Computed values

We ran r2SCAN0 on Ba2ZrTiO6 (Fm-3m, No. 225) and found that its calculated smallest direct gap is 4.948 eV.
When calcium dibromide (R-3m, No. 166) (on the lattice of CaCl2) is calculated with LDA+SOC, the calculated smallest direct gap is 4.313 eV.